Si2CGe [#156] by PBE => average DOS within approximately ±0.2 eV of the Fermi level 0.189 states/eV per atom
Ni, (10-10)-oriented film, thickness ≈ 9 Å by PBE => average DOS within approximately ±0.2 eV of the Fermi level 1.891 states/eV per atom, spin polarization around the Fermi energy -81.16 %, maximum local spin moment 0.702 Bohr magnetons
ordered FeS0.5Se0.5 [#99], isolated sheet, 2 monolayers by LDA (remark: doubtful) => average DOS within approximately ±0.2 eV of the Fermi level 0.624 states/eV per atom
TiClF [P63/mmc] by LDA => average DOS within approximately ±0.2 eV of the Fermi level 0.753 states/eV per atom, spin polarization around the Fermi energy 46.97 %, maximum local spin moment 0.460 Bohr magnetons